Simulation summary

With r2SCAN, we obtain for PbB2S4 (I422) an E_f of -0.56 eV per atom.

With r2SCAN, we obtain for BiSc (Pm-3m) an E_f of -0.47 eV per atom.

Calculations on Ag3Au2 (I4/mmm) with LDA yield an E_f of -0.05 eV per atom.

Calculations on CuMgAlSe3 (Cm) with SevenNet-l3i5 (machine-learned potential) yield an E_f of -0.82 eV per atom.